[LC-ωPBE-D3(BJ)/SMD//B3LYP-D4] the aqueous cleavage of the Si-O bond of Si(OH)3-OSi(OH)3 (a cluster model of SiO2) by HF with HCl, 3 further explicit waters, etchant at 1 mol/L, its parts already together, associative path (remark: this method missed its lab check): Gibbs free energy of activation ΔG‡ at 25 °C for the greatest climb from the reactants or any previously reached minimum = 53.5 kJ mol⁻¹, per-bond log10 TST rate (rate in s⁻¹) for 1 M preassociated etchant at T = 25 °C = 3.4
[PBE0-D3(BJ)/SMD//B3LYP-D4] Si–N bond cleavage in the silicon oxynitride cluster model Si(OSiH3)(NH2)2-NHSiH3 by H3PO4 in aqueous solution, microsolvated by 3 extra waters, 1 mol/L etchant, associative route, not the most favorable path found (remark: this method missed its lab check; rough, as a constrained structure stands in for a saddle; ωB97M-V's Si-N barriers are far below those from measured etch rates): Gibbs free energy of activation ΔG‡ at 25 °C for the greatest climb from the reactants or any previously reached minimum = 57.7 kJ mol⁻¹
[PBE0-D3(BJ)/SMD//B3LYP-D4] SiF3–CH3 + F⁻(aq) (Si–C cleavage, low-k OSG cluster model), 4 additional explicit water molecules, 1 M etchant, associative mechanism (remark: this method missed its lab check): Gibbs free energy of activation ΔG‡ at 25 °C for the greatest climb from the reactants or any previously reached minimum = 119.9 kJ mol⁻¹, log10(k_Eyring/s⁻¹) per bond at 25 °C with 1 mol/L etchant = -8.2
[DLPNO-CCSD(T)/CBS//B3LYP-D4 plus ωB97M-V/SMD solvation] aqueous-phase Si–H scission of SiF3-H by the OH⁻ ion, 3 additional explicit water molecules, 1 M etchant, associative mechanism (remark: this method missed its lab check): Gibbs free energy of activation ΔG‡ at 25 °C for the greatest climb from the reactants or any previously reached minimum = 110.1 kJ mol⁻¹, log10(k_Eyring/s⁻¹) per bond at 25 °C with 1 mol/L etchant = -6.5
[ωB97M-V/C-PCM//B3LYP-D4] aqueous cleavage of the Si-O bond of Si((CH2)3NH2)(OH)2-OSiH3 (a cluster model of a low-k film or a silane's monolayer) by F⁻, 3 additional explicit water molecules, 1 M etchant, associative mechanism (remark: this method missed its lab check): Gibbs free energy of activation ΔG‡ at 25 °C for the greatest climb from the reactants or any previously reached minimum = 68.6 kJ mol⁻¹, log10(k_Eyring/s⁻¹) per bond at 25 °C with 1 mol/L etchant = 0.8
[PBE0-D3(BJ)/SMD//B3LYP-D4] wet-etch reaction in which aqueous OH⁻ breaks the Si-Si bond of silicon modeled as a SiH(SiH3)F-SiH3 cluster, 3 additional explicit water molecules, 1 M etchant, associative mechanism (remark: this method missed its lab check; rough, as its top isn't a saddle): Gibbs free energy of activation ΔG‡ at 25 °C for the greatest climb from the reactants or any previously reached minimum = 38.4 kJ mol⁻¹, log10(k_Eyring/s⁻¹) per bond at 25 °C with 1 mol/L etchant = 6.1
[PBE0-D3(BJ)/SMD//B3LYP-D4] aqueous cleavage of the Sb-O bond of Sb(OH)2-OSb(OH)2 (a cluster model of the native oxide of a III-V compound of Sb) by water, microsolvated by 3 additional waters, in pure water, associative channel, not the lowest located (remark: this method missed its lab check; rough, as a constrained structure stands in for a saddle): Gibbs free energy of activation ΔG‡ at 25 °C for the greatest climb from the reactants or any previously reached minimum = 70.0 kJ mol⁻¹
[LC-ωPBE-D3(BJ)/SMD//B3LYP-D4] Ge-Si bond rupture by the HF2⁻ anion in aqueous media for the native-oxide-capped SiGe cluster model Ge(OSiH3)3-SiH3, microsolvated by 3 extra waters, 1 mol/L etchant, associative route, not the most favorable path found (remark: this method missed its lab check; ωB97M-V's barriers for Ge and SiGe are far above those from measured etch rates): Gibbs free energy of activation ΔG‡ at 25 °C for the greatest climb from the reactants or any previously reached minimum = 188.1 kJ mol⁻¹
[ωB97M-V/SMD//B3LYP-D4] Si-O bond breaking by HCl(aq) in SiO2 modeled as a Si(OH)F2-OSiH3 cluster, associative route in 1 M pre-associated etchant with 3 extra explicit solvent waters (remark: this method missed its lab check): Gibbs free energy of activation ΔG‡ at 25 °C for the greatest climb from the reactants or any previously reached minimum = 82.1 kJ mol⁻¹, per-bond log10 TST rate (rate in s⁻¹) for 1 M preassociated etchant at T = 25 °C = -1.6
[PBE0-D3(BJ)/SMD//B3LYP-D4] aqueous cleavage of the B-N bond of B(OH)2-NHBH2 (a cluster model of boron nitride) by water (helped by H3PO4), 3 additional explicit water molecules, 1 M etchant, associative mechanism (remark: this method missed its lab check): Gibbs free energy of activation ΔG‡ at 25 °C for the greatest climb from the reactants or any previously reached minimum = 71.8 kJ mol⁻¹, log10(k_Eyring/s⁻¹) per bond at 25 °C with 1 mol/L etchant = 0.2
[r²SCAN-D4/SMD//B3LYP-D4] Si-N hydrolysis in Si(NH2)2F-NHSiH3 (SiN cluster model, aqueous, ethylenediamine-assisted), 3 additional explicit water molecules, 1 M etchant, associative mechanism (remark: this method missed its lab check; probably overstates the barrier, as another protonated group would leave first; ωB97M-V's Si-N barriers are far below those from measured etch rates): Gibbs free energy barrier at 25 °C (largest rise from the reactants or any preceding minimum, including off-path minima) = 45.9 kJ mol⁻¹, log10(k_Eyring/s⁻¹) per bond at 25 °C with 1 mol/L etchant = 4.8
[DLPNO-CCSD(T)/CBS//B3LYP-D4 plus ωB97M-V/SMD solvation] the aqueous cleavage of the Si-Si bond of Si(OH)3-SiH3 (a cluster model of silicon) by water, 1 further explicit water, in pure water, associative path (remark: this method missed its lab check): Gibbs free energy of activation ΔG‡ at 25 °C for the greatest climb from the reactants or any previously reached minimum = 128.6 kJ mol⁻¹, decadic logarithm of the Eyring–Polanyi rate per bond in s⁻¹ at 25 °C in neat water = -9.7
[LC-ωPBE-D3(BJ)/SMD//B3LYP-D4] aqueous cleavage of the Si-Cl bond of Si(OSiH3)3-Cl (a cluster model of SiO2 with leftover Cl) by HF, adduct-free direct pathway, 1 M etchant, 3 added explicit waters (remark: this method missed its lab check): Gibbs free energy of activation ΔG‡ at 25 °C for the greatest climb from the reactants or any previously reached minimum = 55.2 kJ mol⁻¹, log10(k_Eyring/s⁻¹) per bond at 25 °C with 1 mol/L etchant = 3.1
[ωB97M-V/C-PCM//B3LYP-D4] the aqueous cleavage of the Ti-N bond of Ti(NH2)3-NHTi(NH2)3 (a cluster model of a nitrogen-rich nitride of Ti) by HF with H3O⁺, 3 further explicit waters, etchant at 1 mol/L, its parts already together, a path on which the metal first binds the new group (remark: this method missed its lab check; the vibrations don't confirm a saddle; a lower path may exist; the metal has fewer neighbors than in many solids, so may react far more easily than its film; the metal may hold too few waters; ωB97M-V's barriers on metals are below measured ones; forms with a further bridge, which can be much lower, were left out): Gibbs free energy of activation ΔG‡ at 25 °C for the greatest climb from the reactants or any previously reached minimum = 123.1 kJ mol⁻¹, per-bond log10 TST rate (rate in s⁻¹) for 1 M preassociated etchant at T = 25 °C = -8.8
[PBE0-D3(BJ)/SMD//B3LYP-D4] Si-Ge bond breaking by HF(aq) in SiGe modeled as a SiH2(GeH3)-GeH3 cluster, microsolvated by 3 extra waters, 1 mol/L etchant, associative route, not the most favorable path found (remark: this method missed its lab check; ωB97M-V's barriers for Ge and SiGe are far above those from measured etch rates): Gibbs free energy of activation ΔG‡ at 25 °C for the greatest climb from the reactants or any previously reached minimum = 101.7 kJ mol⁻¹
[ωB97M-V/C-PCM//B3LYP-D4] the aqueous cleavage of the Si-O bond of Si(OSiH3)(OH)2-OSiH3 (a cluster model of SiO2) by water (helped by acetic acid), 3 further explicit waters, etchant at 1 mol/L, associative path (remark: this method missed its lab check): Gibbs free energy of activation ΔG‡ at 25 °C for the greatest climb from the reactants or any previously reached minimum = 90.5 kJ mol⁻¹, log10(k_Eyring/s⁻¹) per bond at 25 °C with 1 mol/L etchant = -3.1
[ωB97M-V/SMD//B3LYP-D4] the aqueous cleavage of the Si-N bond of Si(OH)3-NHSiH3 (a cluster model of silicon nitride) by water (helped by H2SO4), 3 further explicit waters, etchant at 1 mol/L, its parts already together, associative path (remark: this method missed its lab check; ωB97M-V's Si-N barriers are far below those from measured etch rates): Gibbs free energy of activation ΔG‡ at 25 °C for the greatest climb from the reactants or any previously reached minimum = 28.2 kJ mol⁻¹, per-bond log10 TST rate (rate in s⁻¹) for 1 M preassociated etchant at T = 25 °C = 7.9
[ωB97M-V/C-PCM//B3LYP-D4] the aqueous cleavage of the Si-Si bond of Si(OH)3-SiH3 (a cluster model of silicon) by F⁻, no further explicit waters, etchant at 1 mol/L, associative path (remark: this method missed its lab check; with so few waters the separated reactants lie too high, so the etchant seems too reactive): Gibbs free energy of activation ΔG‡ at 25 °C for the greatest climb from the reactants or any previously reached minimum = 18.1 kJ mol⁻¹, log10(k_Eyring/s⁻¹) per bond at 25 °C with 1 mol/L etchant = 9.6
[LC-ωPBE-D3(BJ)/SMD//B3LYP-D4] Ge–Si bond cleavage in GeH2(SiH3)-SiH3 (SiGe cluster model) by two HF molecules in aqueous solution, 3 additional explicit water molecules, 1 M preassociated etchant, direct pathway without adduct formation (remark: this method missed its lab check; ωB97M-V's barriers for Ge and SiGe are far above those from measured etch rates): Gibbs free energy of activation ΔG‡ at 25 °C for the greatest climb from the reactants or any previously reached minimum = 188.5 kJ mol⁻¹, per-bond log10 TST rate (rate in s⁻¹) for 1 M preassociated etchant at T = 25 °C = -20.2
[ωB97M-V/SMD//B3LYP-D4] the aqueous cleavage of the Si-N bond of Si(NH2)2F-NHSiH3 (a cluster model of silicon nitride) by OH⁻, 4 further explicit waters, etchant at 1 mol/L, associative path (remark: this method missed its lab check; ωB97M-V's Si-N barriers are far below those from measured etch rates): Gibbs free energy of activation ΔG‡ at 25 °C for the greatest climb from the reactants or any previously reached minimum = 52.6 kJ mol⁻¹, log10(k_Eyring/s⁻¹) per bond at 25 °C with 1 mol/L etchant = 3.6, log k_2 (Eyring, per bond, k_2 in M⁻¹ s⁻¹, 25 °C, infinite dilution) = 3.6
[LC-ωPBE-D3(BJ)/SMD//B3LYP-D4] the aqueous cleavage of the Al-N bond of Al(OH)2(H2O)-NHAl(OH)2(H2O) (a cluster model of AlN) by H3PO4, 3 further explicit waters, etchant at 1 mol/L, a path on which the metal first binds the new group (remark: this method missed its lab check; the metal has fewer neighbors than in many solids, so may react far more easily than its film; the metal may hold too few waters; ωB97M-V's barriers on metals are below measured ones; forms with a further bridge, which can be much lower, were left out): Gibbs free energy of activation ΔG‡ at 25 °C for the greatest climb from the reactants or any previously reached minimum = 57.2 kJ mol⁻¹, log10(k_Eyring/s⁻¹) per bond at 25 °C with 1 mol/L etchant = 2.8
[ωB97M-V/C-PCM//B3LYP-D4] Ge-Si bond breaking by F⁻(aq) in SiGe modeled as a GeH(SiH3)2-SiH3 cluster, plus 3 explicit H2O, etchant conc. 1 M, proceeding directly with no adduct on a path other than the lowest found (remark: this method missed its lab check; rough, as a constrained structure stands in for a saddle; ωB97M-V's barriers for Ge and SiGe are far above those from measured etch rates): Gibbs free energy of activation ΔG‡ at 25 °C for the greatest climb from the reactants or any previously reached minimum = 177.5 kJ mol⁻¹
[ωB97M-V/SMD//B3LYP-D4] Si(CH3)2(OH)-OSiH3 + H2O reaction (aqueous, H3PO4-assisted, Si-O cleavage, low-k OSG cluster model), 3 additional explicit water molecules, 1 M etchant, associative mechanism (remark: this method missed its lab check): Gibbs free energy of activation ΔG‡ at 25 °C for the greatest climb from the reactants or any previously reached minimum = 99.7 kJ mol⁻¹, log10(k_Eyring/s⁻¹) per bond at 25 °C with 1 mol/L etchant = -4.7, log k_2 (Eyring, per bond, k_2 in M⁻¹ s⁻¹, 25 °C, infinite dilution) = -4.7
[ωB97M-V/SMD//B3LYP-D4] Hf-O bond breaking by F⁻(aq) in HfO2 modeled as a Hf(OH)3-OHf(OH)3 cluster, no further explicit waters, etchant at 1 mol/L, an alternative to the lowest path found, a path on which the metal first binds the new group (remark: this method missed its lab check; the metal has fewer neighbors than in many solids, so may react far more easily than its film; the metal may hold too few waters; with so few waters the separated reactants lie too high, so the etchant seems too reactive; ωB97M-V's barriers on metals are below measured ones; forms with a further bridge, which can be much lower, were left out): Gibbs free energy of activation ΔG‡ at 25 °C for the greatest climb from the reactants or any previously reached minimum = 115.3 kJ mol⁻¹